GGA-PBEsol predicts that Mn₂Ga₃ (No. 83) has a largest spin polarisation along any direction of a current that phonons alone scatter of 0.00 %, a size of the mean spin polarisation of a current that phonons alone scatter of 0.00 % and a phonon-limited resistivity at 300 K along the best direction of 115.52 μΩ cm.
GGA-PBEsol predicts that Fe₃Ir₅ (No. 65) has a largest spin polarisation along any direction of a current that phonons alone scatter of 0.00 %, a size of the mean spin polarisation of a current that phonons alone scatter of 0.00 % and a phonon-limited resistivity at 300 K along the best direction of 42.78 μΩ cm.
GGA-PBEsol gives Mn₂RhGe₃ (No. 65) a largest spin polarisation along any direction of a current that phonons alone scatter of 0.00 %, a size of the mean spin polarisation of a current that phonons alone scatter of 0.00 % and a phonon-limited resistivity at 300 K along the best direction of 24.32 μΩ cm.
GGA-PBEsol gives Mn₂FeSn₃ (No. 65) a largest spin polarisation along any direction of a current that phonons alone scatter of 0.00 %, a size of the mean spin polarisation of a current that phonons alone scatter of 0.00 % and a phonon-limited resistivity at 300 K along the best direction of 14.50 μΩ cm.
GGA-PBEsol predicts that Tc₂MnGe (No. 225) has a largest spin polarisation along any direction of a current that phonons alone scatter of 0.00 %, a size of the mean spin polarisation of a current that phonons alone scatter of 0.00 % and a phonon-limited resistivity at 300 K along the best direction of 17.18 μΩ cm.
GGA-PBEsol gives Sc2Fe3Si (P63/mmc) a largest spin polarisation along any direction of a current that phonons alone scatter of 0.00 %, a size of the mean spin polarisation of a current that phonons alone scatter of 0.00 % and a phonon-limited resistivity at 300 K along the best direction of 61.73 μΩ cm.
GGA-PBEsol predicts that GdPd₃ (No. 221) has a largest spin polarisation along any direction of a current that phonons alone scatter of 0.00 %, a size of the mean spin polarisation of a current that phonons alone scatter of 0.00 % and a phonon-limited resistivity at 300 K along the best direction of 9.83 μΩ cm.
GGA-PBEsol predicts that Ca2MnZn2As2O2 (I4/mmm) has a largest spin polarisation along any direction of a current that phonons alone scatter of 0.00 %, a size of the mean spin polarisation of a current that phonons alone scatter of 0.00 % and a phonon-limited resistivity at 300 K along the best direction of 113.38 μΩ cm.
GGA-PBEsol gives FeIr4 (I4/m) a largest spin polarisation along any direction of a current that phonons alone scatter of 0.00 %, a size of the mean spin polarisation of a current that phonons alone scatter of 0.00 % and a phonon-limited resistivity at 300 K along the best direction of 25.32 μΩ cm.
GGA-PBEsol predicts that MnRh₃ (No. 221) has a largest spin polarisation along any direction of a current that phonons alone scatter of 0.00 %, a size of the mean spin polarisation of a current that phonons alone scatter of 0.00 % and a phonon-limited resistivity at 300 K along the best direction of 16.72 μΩ cm.
GGA-PBEsol predicts that Fe₂MnAl (No. 139) (remark: relaxed again into space group I4/mmm) has a largest spin polarisation along any direction of a current that phonons alone scatter of 0.00 %, a size of the mean spin polarisation of a current that phonons alone scatter of 0.00 % and a phonon-limited resistivity at 300 K along the best direction of 165.43 μΩ cm.
GGA-PBEsol predicts that FeIr₅ (No. 65) has a largest spin polarisation along any direction of a current that phonons alone scatter of 0.00 %, a size of the mean spin polarisation of a current that phonons alone scatter of 0.00 % and a phonon-limited resistivity at 300 K along the best direction of 17.86 μΩ cm.